DFT results

GLLB-SC run on SiC (Imm2, orthorhombic) finished: calculated smallest valence-to-conduction band gap at the same k-point = 1.976 eV [measured: SiC (3C, F-43m): smallest direct gap = 6.0 eV (298 K)]
r2SCAN+SOC run on CaIrAl3 (I4mm, tetragonal) finished: formation enthalpy = -0.57 eV per atom